reaction Cu(hfac)(cod)(g) + 1/2 [AlCl3]2(g) + 10 H2(g) → CuAl(s) + cod(g) + CH3CCH(g) + C2H4(g) + 3 HCl(g) + 2 H2O(g) + 6 HF(g), cod: 1,5-cyclooctadiene, hfac: hexafluoroacetylacetonate
functional: optB88-vdW//rev-vdW-DF2
remark: this method missed its lab check, putting depositions too far uphill
ΔE_elec of reaction: 1.13 eV
reaction free energy at 200 °C with each gas at 1 bar: -0.76 eV
reaction free energy at 300 °C with each gas at 1 bar: -1.37 eV
reaction free energy at 400 °C with each gas at 1 bar: -1.96 eV